YZrCu₂ (space group #123) by r²SCAN → Y 4d projected DOS at the Fermi level (states/eV per Y atom) 0.91, Zr 4d projected DOS at the Fermi level (states/eV per Zr atom) 1.22, Cu 3d projected DOS at the Fermi level (states/eV per Cu atom) 0.12
Sc₄Ag₂ZnGa (space group #166) by r²SCAN → Sc 3d projected DOS at the Fermi level (states/eV per Sc atom) 0.89, Ag 4d projected DOS at the Fermi level (states/eV per Ag atom) 0.091, Zn 3d projected DOS at the Fermi level (states/eV per Zn atom) 0.012, Ga 4s projected DOS at the Fermi level (states/eV per Ga atom) 0.013, Ga 4p projected DOS at the Fermi level (states/eV per Ga atom) 0.43
CaLaRh (space group #156) by r2SCAN+rVV10 → Ca 3d projected DOS at the Fermi level (states/eV per Ca atom) 0.19, La 5d projected DOS at the Fermi level (states/eV per La atom) 0.37, La 4f projected DOS at the Fermi level (states/eV per La atom) 0.027, Rh 4d projected DOS at the Fermi level (states/eV per Rh atom) 0.069
MnAuSb2 (space group Pm) by r²SCAN → Mn 3d projected DOS at the Fermi level (states/eV per Mn atom) 0.32, Au 5d projected DOS at the Fermi level (states/eV per Au atom) 0.10, Sb 5s projected DOS at the Fermi level (states/eV per Sb atom) 0.031, Sb 5p projected DOS at the Fermi level (states/eV per Sb atom) 0.49
CaRh2In9 (space group P6/mmm) by r²SCAN → Ca 3d projected DOS at the Fermi level (states/eV per Ca atom) 0.27, Rh 4d projected DOS at the Fermi level (states/eV per Rh atom) 0.40, In 5s projected DOS at the Fermi level (states/eV per In atom) 0.081, In 5p projected DOS at the Fermi level (states/eV per In atom) 0.16
Ca3Pd3Ag (space group Cmcm) by r²SCAN → Ca 3d projected DOS at the Fermi level (states/eV per Ca atom) 0.28, Pd 4d projected DOS at the Fermi level (states/eV per Pd atom) 0.13, Ag 4d projected DOS at the Fermi level (states/eV per Ag atom) 0.048
La3IrGa (space group P-1) by r²SCAN → La 5d projected DOS at the Fermi level (states/eV per La atom) 0.80, La 4f projected DOS at the Fermi level (states/eV per La atom) 0.083, Ir 5d projected DOS at the Fermi level (states/eV per Ir atom) 0.18, Ga 4s projected DOS at the Fermi level (states/eV per Ga atom) 0.028, Ga 4p projected DOS at the Fermi level (states/eV per Ga atom) 0.38
HfV₄Mn₅ (space group #123) by r²SCAN → Hf 5d projected DOS at the Fermi level (states/eV per Hf atom) 0.65, V 3d projected DOS at the Fermi level (states/eV per V atom) 0.65, Mn 3d projected DOS at the Fermi level (states/eV per Mn atom) 0.37
Cu₅PuBr₁₂ (space group #12) by r2SCAN+U+rVV10 → Cu 3d projected DOS at the Fermi level (states/eV per Cu atom) 0.24, Pu 6d projected DOS at the Fermi level (states/eV per Pu atom) 0.017, Pu 5f projected DOS at the Fermi level (states/eV per Pu atom) 2.06, Br 4p projected DOS at the Fermi level (states/eV per Br atom) 0.14
Y2PdAu3 (space group Pmm2) by r²SCAN → Y 4d projected DOS at the Fermi level (states/eV per Y atom) 0.83, Pd 4d projected DOS at the Fermi level (states/eV per Pd atom) 0.14, Au 5d projected DOS at the Fermi level (states/eV per Au atom) 0.055
SrLaRh₂Al₄ (space group #38) by r²SCAN → Sr 4d projected DOS at the Fermi level (states/eV per Sr atom) 0.32, La 5d projected DOS at the Fermi level (states/eV per La atom) 0.64, La 4f projected DOS at the Fermi level (states/eV per La atom) 0.075, Rh 4d projected DOS at the Fermi level (states/eV per Rh atom) 0.34, Al 3p projected DOS at the Fermi level (states/eV per Al atom) 0.38
MgIn₃Bi₂ (space group #141) by r2SCAN+rVV10 → In 5s projected DOS at the Fermi level (states/eV per In atom) 0.16, In 5p projected DOS at the Fermi level (states/eV per In atom) 0.35, Bi 6s projected DOS at the Fermi level (states/eV per Bi atom) 0.049, Bi 6p projected DOS at the Fermi level (states/eV per Bi atom) 0.30
RhZnSn₄ (space group #140) by r²SCAN → Rh 4d projected DOS at the Fermi level (states/eV per Rh atom) 0.83, Zn 3d projected DOS at the Fermi level (states/eV per Zn atom) 0.008, Sn 5s projected DOS at the Fermi level (states/eV per Sn atom) 0.18, Sn 5p projected DOS at the Fermi level (states/eV per Sn atom) 0.30
Ba₂RhPtZn₆ (space group #225) by r²SCAN → Ba 5d projected DOS at the Fermi level (states/eV per Ba atom) 0.46, Rh 4d projected DOS at the Fermi level (states/eV per Rh atom) 0.13, Pt 5d projected DOS at the Fermi level (states/eV per Pt atom) 0.078, Zn 3d projected DOS at the Fermi level (states/eV per Zn atom) 0.004
La₁₂Co₆In (space group #204) by r²SCAN → La 5d projected DOS at the Fermi level (states/eV per La atom) 0.63, La 4f projected DOS at the Fermi level (states/eV per La atom) 0.071, Co 3d projected DOS at the Fermi level (states/eV per Co atom) 0.71, In 5s projected DOS at the Fermi level (states/eV per In atom) 0.015, In 5p projected DOS at the Fermi level (states/eV per In atom) 0.90
Sc₄CoRu₂Sn (space group #166) by r²SCAN → Sc 3d projected DOS at the Fermi level (states/eV per Sc atom) 0.29, Co 3d projected DOS at the Fermi level (states/eV per Co atom) 0.15, Ru 4d projected DOS at the Fermi level (states/eV per Ru atom) 0.25, Sn 5s projected DOS at the Fermi level (states/eV per Sn atom) 0.036, Sn 5p projected DOS at the Fermi level (states/eV per Sn atom) 0.097